DFT results

According to DFT (PBE), GaAl4BAs6 (Cm, #8) has a formation energy from the elements of -0.3 eV per atom. At the PBE+D3(BJ) level, a sheet of As4S3Se3 (Cm, #8) (layer count 2) (remark: doubtful) shows an ionization potential (IP) of 5.3 eV. At the r2SCAN+rVV10 level, the (100) surface of KAlF4 (I-4m2) (14.6 Å film) shows a calculated Eg of 7.3 eV. According to HSE06@PBE, a (110) film of SiS2 (roughly 10 Å in thickness, outermost S sites occupied by O) has an ionization potential (IP) of 8.4 eV. According to AM05, the (100) ZrTiSi2 surface (Pmn21, #31) (film thickness 7.5 Å) has a density of states within about 0.2 eV of the Fermi energy of 0.567 states/eV per atom. At the DFT (PBEsol) level, a Mo-for-Hf substitution in C15 HfZn2 (1 out of 8) shows a density of states within about 0.4 eV of the Fermi energy of 0.850 states/eV per atom. According to PW91, a neutral N vacancy defect (site 4 of 8) in SiGe5N8 (Pm, #6) (supercell of 28 atoms) (remark: doubtful: the moment doesn't fit the electron count, so bands are partly filled on this k-mesh) has a calculated widest gap in the density of states around EF of 0.391 eV and a calculated HOMO-LUMO gap of 0.000 eV. According to mBJ, AlBP2 (P-4m2, #115) has a calculated widest gap in the density of states around EF of 1.407 eV and a calculated HOMO-LUMO gap of 1.407 eV. At the DFT-LDA level, a neutral O vacancy defect (site 5 of 6) in Hf3ZrO8 (Amm2, #38) (supercell size: 24 atoms, reference: pure elements) (remark: doubtful: it includes the strain energy of another functional's geometry) shows a formation energy of 6.9 eV. At the DFT (PBE) level, MgSiO3 (R32, #155) shows an electron effective mass m* of 0.38 m_e. According to DFT (PBEsol), the (100) VTaO4 surface (Cmmm, #65) (film thickness 6.6 Å) has a specific surface energy of 0.9 J/m2. At the SevenNet-l3i5 (machine-learned potential) level, Sb3As5 (R3m, #160) shows a formation energy from the elements of 0.0 eV per atom. At the DFT (PBE) level, 1H-CaAlSi (P-6m2, #187) shows a density of states within about 0.4 eV of the Fermi energy of 0.354 states/eV per atom. According to SevenNet-0 (machine-learned potential), the (100) Hg3S2Se surface (I-4m2, #119) (film thickness 4.2 Å) has a specific surface energy of 0.1 J/m2. At the hybrid DFT (HSE06) level, an As-for-S substitution (site 3 of 3) in a sheet of Hf4ZrS10 (doped with 10% arsenic) (remark: doubtful: the cells may be in different spin or electronic states, so their differences needn't come from the stated change) shows a WF of 6.6 eV. At the DFT (PBE) level, a (100) film of Sr4As2O (about 7 Å thick, orientation given in the ordered crystal's axes, with lead in place of the outermost strontium) shows a mean nearest-neighbour distance of 2.714 Å, a thickness between the outermost atoms of 5.415 Å and a distance from a substituent to the closest unsubstituted atom of the slab of 2.458 Å.